Calculated properties

Formula  Space group  Theory  Mean separation ⟨d⟩ between indium and its 4 closest neighbors [angstrom]  Mean separation ⟨d⟩ between aluminum and its 4 closest neighbors [angstrom]
Al2In2AsSb3  C2  r2SCAN  2.787  2.625